DFT results

When tricarbonyl(trimethylenemethane)ruthenium adsorbed on a full inhibitor layer of HCOOH (bound by HCOOH + OH* → CHO2* + H2O; 1.4 per nm²) on methylated amorphous SiO2 with 2.8 × 10¹⁴ Si-CH3/cm² and 1.4 × 10¹⁴ OH/cm² (SiOCH model) (1.45 nm² cell) is calculated with transition-state theory on optB88-vdW//r2SCAN+rVV10 (remark: not checked against measurements; one patch of a glass that a learned potential made; the slab may have a lower form; with estimated vibrations), the base-10 logarithm of the rate constant for desorption of the intact molecule in s⁻¹ at 150 °C is 11.1 and the base-10 logarithm of the rate constant for desorption of the intact molecule in s⁻¹ at 250 °C is 12.3.